First-principles data

Crystal & Symmetry & Case & Method & Remark & Isotropic ²⁷Al HFCC [MHz] & ²⁷Al anisotropic hyperfine constant b (A∥ = a + 2b) [MHz] \\
\hline
α-aluminium oxide & R-3c & hydrogen-fluorine pair (H_i–F_O), charge -1, spin 1/2, about C1 symmetry, nucleus: Al with 1 H at 1.58 Å and 5 O at 1.88 to 2.15 Å, 3.6 Å from the atom with the most spin & HSE06 hybrid DFT & this charge is never the stable one; the isotropic part lacks core polarization & 289 & 9.49 \\
aluminium nitride (AlN) & - & aluminum vacancy (VAl), charge -2, spin 1/2, about Cs symmetry, nucleus: Al with 4 N at 1.88 to 1.90 Å, 4.62 Å from the atom with the most spin, mean of 2 alike & HSE06 hybrid DFT & the isotropic part lacks core polarization & 1.04 & 1.08 \\